DFT results

| Compound | Space group | Functional | Plasma frequency [eV] | rms electron group velocity at EF [×10⁵ m/s] | ρλ [×10⁻¹⁶ Ω m²] | Minimum plasma frequency [eV] | Largest intraband plasma frequency [eV] | Resistivity × MFP along the best axis [×10⁻¹⁶ Ω m²] |
|---|---|---|---|---|---|---|---|---|
| Hf4NbIr3 | #139 | r2SCAN | 3.14 | 3.96 | 22.6 | 2.57 | 3.39 | 18.6 |
| Sc4CoNi2Rh | #166 | r2SCAN | 4.54 | 4.32 | 12.0 | 4.53 | 4.54 | 11.9 |
| RhPd6Zn5 | #65 | r2SCAN | 3.88 | 4.30 | 16.0 | 3.17 | 4.34 | 12.7 |
| ScAu4Zn2Al | #166 | r2SCAN | 6.38 | 8.77 | 11.0 | 6.30 | 6.55 | 10.7 |
| Rh5Ga2Sb | Pbam | r2SCAN | 2.26 | 1.98 | 20.9 | 2.03 | 2.57 | 17.3 |
| MgGa2Al6 | C2/m | r2SCAN | 9.16 | 12.3 | 7.68 | 8.80 | 9.63 | 6.98 |
| Ti6Fe5Ir | Immm | r2SCAN | 3.57 | 4.02 | 16.9 | 3.46 | 3.67 | 15.7 |
| La3Ni2As2N3 | #139 | r2SCAN | 2.95 | 3.80 | 23.5 | 1.12 | 3.53 | 16.5 |